Relaxed structures from a DFT study of a free-standing 0.59 nm diameter [2-1-10] nanowire of TaSi2 (P6222); 9 atoms per repeat

They can include metastable forms, forms that only their symmetry keeps from distorting, and reference structures, such as a clean host or a free molecule. Many lattices were held, and may come from another functional.

A wire (6 Si and 3 Ta atoms), relaxed in PBEsol:
9
Lattice="4.7827 0 0 0 16.9 0 0 -8.45 14.6358" pbc="T F F"
Si 1.507 6.661 5.723
Si 3.884 3.321 6.309
Si 1.519 4.408 6.252
Ta 3.793 5.81 6.93
Ta 1.534 2.084 7.155
Si 3.904 1.67 8.076
Si 1.404 6.165 8.087
Ta 2.617 3.906 8.658
Si 0.225 4.001 8.673

A wire (6 Si and 3 Ta atoms), relaxed in r2SCAN:
9
Lattice="4.7827 0 0 0 16.9 0 0 -8.45 14.6358" pbc="T F F"
Si 1.506 6.65 5.718
Si 3.873 3.331 6.318
Si 1.519 4.41 6.266
Ta 3.796 5.821 6.92
Ta 1.544 2.076 7.148
Si 3.905 1.665 8.068
Si 1.406 6.171 8.085
Ta 2.616 3.903 8.666
Si 0.222 3.998 8.672
